{"formula": "Ni4B4ClF19", "sg": "C2, No. 5", "xc": "PBEsol+DMFT", "remark": "not the ground state", "long-time d-shell moment in the paramagnet (maximum over sites) [μB]": 1.936, "largest instantaneous d-shell magnetic moment [μB]": 1.952}
{"formula": "Ta2MoCrN4(11-20) surface", "sg": "P-6m2, No. 187", "case": "t_film = 5.7 Å", "xc": "DFT-PBEsol", "remark": "doubtful", "net magnetic moment μ [μ_B/atom]": 0.0}